First-principles data

a-Al2O3 with OH coverage of 7.2 nm⁻², surface O atom (bonded to H and Al, and to Mo of the adsorbate; 0.5 Å below the adsorbate-free surface's top heavy atom) beside intact adsorbed MoCl5, θ = 0.90 nm⁻² / r2SCAN+rVV10 (remark: one small patch, and a learned potential made the glass; the surface is metastable, as it has a lower form) / O–H bond length 0.97 angstrom / O–Al bond length 1.91 angstrom / bond length between surface O and adsorbate Mo 2.09 angstrom
a-HfO2 with OH coverage of 6.7 nm⁻², surface O atom (bonded to H and Hf, and to Al of the adsorbate; level with the adsorbate-free surface's top heavy atom) beside intact adsorbed Al(NMe2)3, θ = 0.84 nm⁻² / r2SCAN+rVV10 (remark: one small patch, and a learned potential made the glass; at best metastable, as a reacted form is lower) / O–H bond length 0.96 angstrom / O–Hf bond length 2.21 angstrom / bond length between surface O and adsorbate Al 1.82 angstrom